Calculated properties

crystal; space group; theory; energy offset between the first and second valence bands [eV]
InTa2F11; Ibam; r²SCAN; 0.01
Ra2YNbO6; Fm-3m; r²SCAN; 0.00